Simulation summary

Q: What does r2SCAN meta-GGA give for non-crystalline GeSbSe (atomic ratio Ge:Sb:Se = 20:12:68) (remark: a learned potential made the glass)?
A: The static dielectric constant is 11.2.

Q: What does r²SCAN+rVV10 give for amorphous Si63Zr23Al14 oxynitride with 57% N (remark: a learned potential made the glass)?
A: The density is 3.567 g/cm³, the Young's modulus is 154 GPa, the mean coordination of the cations is 4.43, the mean bond length is 1.859 Å and the formation energy is -1.99 eV/atom.

Task: estimate the r²SCAN+rVV10 result for non-crystalline GeAsTe (atomic ratio Ge:As:Te = 10:5:85) (remark: a learned potential made the glass).
Answer: density 5.507 g/cm³, Young's modulus 17.9 GPa, mean coordination 2.39, mean bond length 2.748 Å and formation energy 0.0959 eV/atom

Task: estimate the r²SCAN with HSE06's shift result for non-crystalline SbTe (atomic ratio Sb:Te = 53:47) (remark: a learned potential made the glass).
Answer: refractive index at 1550 nm 5.468